First-principles data

[DFT-r2SCAN] Al4P3Sb (P1), substitutional Ga impurity at the Al site (site 1 of 4), on 1 of 16 sublattice sites: lattice parameter a = 3.986 Å, b lattice parameter = 6.910 Å, unit-cell parameter c = 6.916 Å, mean dopant–neighbour distance over the 4 closest atoms = 2.433 Å, relative change in volume per atom = -0.076 %
[DFT-PBEsol] Ba2NbO6Ti (P4/mmm): lattice parameter a = 4.028 Å, unit-cell parameter c = 8.038 Å
[DFT-PBEsol] La2O7Pt2 (Fd-3m), substitutional Bi impurity at the La site, on 1 of 8 sublattice sites: lattice parameter a = 10.47 Å, mean dopant–neighbour distance over the 8 closest atoms = 2.478 Å, relative change in volume per atom = -0.318 %
[PBE+D3(BJ)] 1T-PtSSe, substitutional P impurity at the S site, on 1 of 9 sublattice sites: lattice parameter a = 3.679 Å, unit-cell parameter c = 4.677 Å, mean dopant–neighbour distance over the 3 closest atoms = 2.420 Å, relative change in volume per atom = -0.745 %
[DFT-PBEsol] C2Na2Pd (P-3m1), substitutional Ca impurity at the Na site, 1 in every 12, with -1.2% equibiaxial strain parallel to (0001) in the ordered crystal's frame: lattice parameter a = 4.405 Å, unit-cell parameter c = 5.220 Å, mean dopant–neighbour distance over the 3 closest atoms = 2.546 Å, relative change in volume per atom = -0.096 %
[DFT-PBEsol] Al2HgSe4 (C2), (110) biaxial strain, ε_∥ = +3%: lattice parameter a = 7.969 Å, b lattice parameter = 11.11 Å, unit-cell parameter c = 5.764 Å
[DFT-PBEsol] Al4As3B2Sb3 (P3m1), substitutional Te impurity at the Sb site (next to 4 Al), on 1 of 9 sublattice sites: lattice parameter a = 3.959 Å, unit-cell parameter c = 19.89 Å, mean dopant–neighbour distance over the 4 closest atoms = 2.657 Å, relative change in volume per atom = 0.127 %
[DFT-PBE] AlO3Sc (C2/m): lattice parameter a = 11.04 Å, b lattice parameter = 3.023 Å, unit-cell parameter c = 6.636 Å
[DFT-PBE] AlAsGa3N3 (P3m1): lattice parameter a = 3.388 Å, unit-cell parameter c = 11.39 Å
[PBE+D3(BJ)] 3R-Se2Ta: lattice parameter a = 3.425 Å, unit-cell parameter c = 18.80 Å, mass density = 8.843 g/cm^3, average nearest-neighbor distance ⟨d_NN⟩ = 2.595 Å, average interlayer spacing = 6.266 Å [experimental value: a = 3.428 Å (3R), density 8.6 g/cm³ (3R)]
[PBE+D3(BJ)] S2Se2TaW (P-6m2): lattice parameter a = 3.284 Å, unit-cell parameter c = 12.41 Å
[DFT-PBE] Hf2S (P6_3/mmc), substitutional Zr impurity at the Hf site, biaxial ε_∥ = -0.8% on (0001), 25% Zr: lattice parameter a = 3.359 Å, unit-cell parameter c = 11.92 Å, mean dopant–neighbour distance over the 3 closest atoms = 2.643 Å, relative change in volume per atom = 0.599 %
[PBE+D3(BJ)] As2Te3 (C2/m), substitutional Pb impurity at the As site (next to 6 Te), on 1 of 12 sublattice sites: lattice parameter a = 14.15 Å, b lattice parameter = 4.047 Å, unit-cell parameter c = 9.853 Å, mean dopant–neighbour distance over the 6 closest atoms = 3.109 Å, relative change in volume per atom = 1.441 %
[PBE+D3(BJ)] NbWS3Se (P3m1): lattice parameter a = 3.252 Å, unit-cell parameter c = 12.22 Å
[rev-vdW-DF2] AsFPt (P3m1): lattice parameter a = 3.450 Å, unit-cell parameter c = 4.869 Å, mass density = 9.563 g/cm^3, average nearest-neighbor distance ⟨d_NN⟩ = 2.410 Å, average interlayer spacing = 4.869 Å
[DFT-r2SCAN] ThFe4Al8 (C2/m): lattice parameter a = 10.15 Å, b lattice parameter = 8.835 Å, unit-cell parameter c = 4.996 Å
[rev-vdW-DF2] BP (P6_3/mmc): lattice parameter a = 3.210 Å, unit-cell parameter c = 7.089 Å
[DFT-r2SCAN] O5TaV (P2_1/m): lattice parameter a = 3.916 Å, b lattice parameter = 3.722 Å, unit-cell parameter c = 12.40 Å, mass density = 5.732 g/cm^3, average nearest-neighbor distance ⟨d_NN⟩ = 1.796 Å, conventional unit-cell parameter β = 90.08 deg
[PBE+D3(BJ)] NbSe2Te2W (P3m1): lattice parameter a = 3.451 Å, unit-cell parameter c = 13.22 Å
[DFT-r2SCAN] GaAl2Sb3 (P3m1): lattice parameter a = 4.346 Å, unit-cell parameter c = 21.51 Å
[r²SCAN+D3(BJ)] S7SeW4 (P3m1): lattice parameter a = 3.184 Å, unit-cell parameter c = 24.96 Å
[DFT-r2SCAN] α-quartz BeF2 (remark: doubtful): lattice parameter a = 4.670 Å, unit-cell parameter c = 5.136 Å [experimental value: a = 4.733, c = 5.179 Å (α-quartz type)]
[DFT-PBE] Al4CuIr2Pt (Pm): lattice parameter a = 5.379 Å, b lattice parameter = 2.897 Å, unit-cell parameter c = 7.741 Å
[DFT-PBEsol] Cu2CdSnTe2S2 (Fmm2): lattice parameter a = 8.269 Å, b lattice parameter = 8.278 Å, unit-cell parameter c = 11.59 Å